DFT results

With r²SCAN+rVV10, we obtain for Ti(OiPr)4 adsorbed on TiN(111), with a full layer of O in the places of the next N, and H on one O in three (coverage 0.62 per nm², intact) (remark: an idealized termination) a d<sub>min</sub>(Ti_ads-O_surf) of 2.19 Å, a minimum H-bond length, surface O-H···O (H···acceptor distance) of 1.43 Å, a largest Ti-O bond length change, adsorbed minus free molecule of 0.097 Å and a largest C-O bond length change, adsorbed minus free molecule of 0.027 Å.
Calculations on orthorhombic perovskite NbSrO<sub>3</sub> (r2SCAN structure, axes a < c < b) with r²SCAN yield a specific Sharvin conductance, (001) plane of 0.513 ×10¹⁵ S/m², a specific Sharvin conductance, (100) plane of 0.518 ×10¹⁵ S/m², a specific Sharvin conductance, (010) plane of 0.445 ×10¹⁵ S/m², a specific Sharvin conductance, (110) plane of 0.533 ×10¹⁵ S/m², a specific Sharvin conductance, (101) plane of 0.451 ×10¹⁵ S/m² and a specific Sharvin conductance, (011) plane of 0.530 ×10¹⁵ S/m².
Calculations on B at a Σ = 19 (116)[1-10] symmetric tilt GB in body-centred cubic Mo (substituting for Mo 0.9 Å from the boundary plane, one solute atom per 0.61 nm²) with r²SCAN (remark: this method missed its lab check) yield an impurity segregation energy, bulk Mo interstitial site as zero (negative = exothermic segregation) of -2.63 eV.
Calculations on an adlayer of IrCp on Si-terminated IrSi(011) (axes b < a < c) (1.57 nm² cell) with RPBE//rev-vdW-DF2 (remark: not checked against measurements) yield an E<sub>f</sub> per adsorbate at 0.6 nm⁻² (average, referenced to Ir(s), CH<sub>4</sub>(g) and H<sub>2</sub>(g)) of 5.71 eV, an E<sub>f</sub> per adsorbate at 1.3 nm⁻² (average, referenced to Ir(s), CH<sub>4</sub>(g) and H<sub>2</sub>(g)) of 5.76 eV, an E<sub>f</sub> per adsorbate at 1.9 nm⁻² (average, referenced to Ir(s), CH<sub>4</sub>(g) and H<sub>2</sub>(g)) of 5.78 eV, an E<sub>f</sub> per adsorbate at 2.5 nm⁻² (average, referenced to Ir(s), CH<sub>4</sub>(g) and H<sub>2</sub>(g)) of 5.82 eV, an E<sub>f</sub> per adsorbate at 3.2 nm⁻² (average, referenced to Ir(s), CH<sub>4</sub>(g) and H<sub>2</sub>(g)) of 6.43 eV and an E<sub>f</sub> per adsorbate at 3.8 nm⁻² (average, referenced to Ir(s), CH<sub>4</sub>(g) and H<sub>2</sub>(g)) of 6.96 eV.
Calculations on Ca-doped polar orthorhombic (Pca2_1) HfO<sub>2</sub> with Ca on 3.12% of cation sites, compensating vacancies on 1.56% and uncompensated vacancies on 1.56% of the O sites (stress-free, one quasi-random Hf31CaO62 cell, uniform polarization reversal through the tetragonal structure) with PBEsol (remark: the same calculation in r2SCAN+rVV10 missed its lab check; real films switch at far lower fields) yield an E<sub>c</sub>,int from the path's maximum slope, forward direction of 14.7 MV/cm and a backward-switching intrinsic E<sub>c</sub>, from the steepest gradient of the energy–polarization path of 12.5 MV/cm.
With optB88-vdW//r²SCAN+rVV10, we obtain for the reaction O-H* + Si2Cl6 → O-Si(SiCl3)Cl2* + HCl at a full inhibitor layer of (dimethylamino)trimethylsilane (bound by SiMe3(NMe2) + H* → SiC3H9* + C2H7N; 2.8 per nm²) on amorphous SiO2 with 4.1 OH per nm² (1.45 nm² cell) (remark: not checked against measurements; one patch of a glass that a learned potential made; the slab has a lower form) a transition-state energy relative to the separated reactants of 1.78 eV, an E<sub>TS</sub> − E<sub>IS</sub>, with the adsorbed state as initial state (IS) of 2.51 eV, a ΔE<sub>TS</sub> = E<sub>TS</sub>(with inhibitor) − E<sub>TS</sub>(without inhibitor), best site on each surface of 1.91 eV, a ΔE<sub>r</sub> for forming the adsorbed products from the non-interacting reactants of 0.49 eV and a reaction energy from the separated reactants to the separated products of 0.77 eV.
With r²SCAN with HSE06 band edges, we obtain for interstitial As in HfZrO4 in P-1 (an ordered alloy) (remark: a lower state may be missing) a maximum stable charge state of 5 e and a lower limit of the stable charge states of -3 e.
With harmonic transition-state theory on r²SCAN+rVV10//rev-vdW-DF2, we obtain for the conversion of adsorbed MoF<sub>5</sub> and adsorbed SiCl<sub>3</sub> into adsorbed MoF<sub>4</sub> and adsorbed SiCl<sub>3</sub>F on Si-terminated Mo<sub>3</sub>Si(110) (remark: the same calculation in rev-vdW-DF2 missed its lab check on barriers; a bond is so stretched that an adsorbate may be little more than its pieces; further bonds break past the saddle) a lg(k<sub>rev</sub>/s⁻¹) at 300 °C, site-normalised, unit coverages of 3.9.